the gas-phase reaction SiH2(CH3)2 → Si(CH3)2 + H2
functional: PBE0-D3(BJ)
magnitude of the transition state's imaginary frequency: 979 cm-1
shortest Si-H distance in the transition state (breaking bond): 1.544 Å
longest Si-H distance in the transition state (breaking bond): 1.693 Å
H-H distance in the transition state (forming bond): 1.049 Å

gas-phase reaction TaO(OiPr)3 → Ta(O)H(OiPr)2 + Me2CO
functional: PBE0-D3(BJ)
magnitude of the transition state's imaginary frequency: 148 cm-1
C-H distance in the transition state (breaking bond): 2.064 Å
Ta-O distance in the transition state (breaking bond): 2.243 Å
Ta-H distance in the transition state (forming bond): 1.847 Å

gas-phase reaction Zn(C2H5)(acac) → Zn(C2H5)(CH3) + CH3C(O)CHCO, acac: acetylacetonate
functional: PBE0-D3(BJ)
remark: a bond opens before this saddle, over an unknown barrier
magnitude of the transition state's imaginary frequency: 216 cm-1
C-C distance in the transition state (breaking bond): 2.338 Å
Zn-O distance in the transition state (breaking bond): 2.102 Å
Zn-C distance in the transition state (forming bond): 2.019 Å

gas-phase reaction TaI5 + H2 → TaHI4 + HI
functional: PBE0-D3(BJ)
magnitude of the transition state's imaginary frequency: 58 cm-1
H-H distance in the transition state (breaking bond): 1.255 Å
Ta-I distance in the transition state (breaking bond): 3.600 Å
I-H distance in the transition state (forming bond): 1.717 Å
Ta-H distance in the transition state (forming bond): 1.768 Å

gas-phase reaction ZrI4 + H2O → ZrI3(OH) + HI
functional: PBE0-D3(BJ)
magnitude of the transition state's imaginary frequency: 579 cm-1
O-H distance in the transition state (breaking bond): 1.438 Å
Zr-I distance in the transition state (breaking bond): 3.280 Å
I-H distance in the transition state (forming bond): 1.742 Å
Zr-O distance in the transition state (forming bond): 2.002 Å

gas-phase reaction Se(NEtMe)2 → SeH(NEtMe) + MeN=CHMe
functional: PBE0-D3(BJ)
magnitude of the transition state's imaginary frequency: 474 cm-1
C-H distance in the transition state (breaking bond): 1.318 Å
Se-N distance in the transition state (breaking bond): 2.474 Å
Se-H distance in the transition state (forming bond): 1.786 Å

the gas-phase reaction CH3NH2 → CH2NH + H2
functional: PBE0-D3(BJ)
magnitude of the transition state's imaginary frequency: 2140 cm-1
C-H distance in the transition state (breaking bond): 1.494 Å
N-H distance in the transition state (breaking bond): 1.488 Å
H-H distance in the transition state (forming bond): 1.044 Å

the gas-phase reaction In(NEtMe)3 → InH(NEtMe)2 + MeN=CHMe
functional: PBE0-D3(BJ)
magnitude of the transition state's imaginary frequency: 800 cm-1
C-H distance in the transition state (breaking bond): 1.620 Å
In-N distance in the transition state (breaking bond): 2.260 Å
In-H distance in the transition state (forming bond): 1.918 Å

the gas-phase reaction SeMe2 + NH3 → SeMe(NH2) + CH4
functional: ωB97M-V
remark: the program warned about an electronic state
magnitude of the transition state's imaginary frequency: 988 cm-1
N-H distance in the transition state (breaking bond): 1.105 Å
Se-C distance in the transition state (breaking bond): 2.895 Å
C-H distance in the transition state (forming bond): 1.648 Å
Se-N distance in the transition state (forming bond): 2.128 Å

gas-phase reaction Ge(OtBu)4 + H2S → Ge(OtBu)3(SH) + tBuOH
functional: PBE0-D3(BJ)
magnitude of the transition state's imaginary frequency: 153 cm-1
S-H distance in the transition state (breaking bond): 1.782 Å
Ge-O distance in the transition state (breaking bond): 1.908 Å
O-H distance in the transition state (forming bond): 1.073 Å
Ge-S distance in the transition state (forming bond): 2.874 Å

the gas-phase reaction TaCl4(NHMe) → TaHCl4 + HN=CH2
functional: PBE0-D3(BJ)
magnitude of the transition state's imaginary frequency: 332 cm-1
C-H distance in the transition state (breaking bond): 1.996 Å
Ta-N distance in the transition state (breaking bond): 2.277 Å
Ta-H distance in the transition state (forming bond): 1.804 Å

gas-phase reaction Mo(N(CH3)2)4 → MoH(N(CH3)2)3 + CH3NCH2
functional: PBE0-D3(BJ)
magnitude of the transition state's imaginary frequency: 635 cm-1
C-H distance in the transition state (breaking bond): 1.666 Å
Mo-N distance in the transition state (breaking bond): 1.951 Å
Mo-H distance in the transition state (forming bond): 1.722 Å